Simulation summary

clean TiN(100) vs. a-SiO2 with 4.1 OH/nm², initial uptake of dicarbonyl(methylcyclopentadienyl)(nitrosyl)molybdenum with no inhibitor, precursor at 10 Pa by transition-state theory on rev-vdW-DF2//r²SCAN+rVV10 (no better than guessing on published processes) (remark: this method missed its lab check on sticking probabilities; first steps on ideal surfaces, not a film's selectivity; one patch of a glass that a learned potential made; the slab has a lower form; this approach missed its lab check on selectivity; uptake on TiN(100) may be too high) => log10 of the uptake rate on TiN(100) over that on SiO2 (150 °C) 15.3, log10 of the uptake rate on TiN(100) over that on SiO2 (250 °C) 13.4, log10 of the uptake rate on TiN(100) over that on SiO2 (350 °C) 12.0